crystal  space group  method  remark  net magnetization [Bohr magnetons per atom]
LiAgSn2Te3  No. 160  r2SCAN+rVV10  -  0.0
MgPd4In2Si  No. 123  r²SCAN  -  0.0
CaPdSn  No. 216  r²SCAN  -  0.0
TiNbSbO6  No. 5  r²SCAN  -  0.0
Y2NbN3  No. 71  r²SCAN  -  0.0
ZrNiPt2  No. 139  r²SCAN  -  0.0
Zr2HS3Cl3  Cm  r2SCAN+rVV10  -  0.0
Mg2Al  No. 189  r²SCAN  -  0.0
low-cristobalite gallium(III) phosphate  -  r2SCAN+rVV10  -  0.0
argentic oxide (AgO)  No. 10  r²SCAN  -  0.0
Mo2SbS2  No. 11  r²SCAN  -  0.0
CsSbS2  No. 8  r2SCAN+rVV10  -  0.0
Li4Be2P2S  No. 139  r²SCAN  -  0.0
NaYTl2  No. 123  r²SCAN  -  0.0
Rb2KAu3As2  No. 166  r2SCAN+rVV10  -  0.0
NaScSn  No. 129  r²SCAN  -  0.0
antimonyl iodide (SbOI)  No. 64  vdW-DF3-opt2  -  0.0
Ba3HgTe2F4  I-4m2  rev-vdW-DF2  -  0.0
CsCuBr4  No. 14  r2SCAN+rVV10  -  0.0
bismuth tellurium iodide (BiTeI)  No. 164  optB86b-vdW  -  0.0
PuNi3-type YIr3  -  r²SCAN  -  0.0
La3Ni2Ge2As  No. 166  r²SCAN  the magnetic order is undecided  0.1
CaZn4Al8  No. 139  GGA-PBE  -  0.0
Li2Mg2In  R-3m  GGA-PBEsol  -  0.0
BaRuP  No. 129  optB86b-vdW  -  0.0
KMn2AuAs2  No. 107  r2SCAN+rVV10  -  0.0
MgSnSe2  No. 166  r2SCAN+rVV10  -  0.0
RaAc2Sn3O10  No. 123  HSE  -  0.0
Li2PtZnGa2  P-3m1  r²SCAN  -  0.0
RbCuS  No. 63  r2SCAN+rVV10  -  0.0
Cs2Te2  No. 65  r2SCAN+rVV10  -  0.0
TiP-type HfAs  -  r²SCAN  -  0.0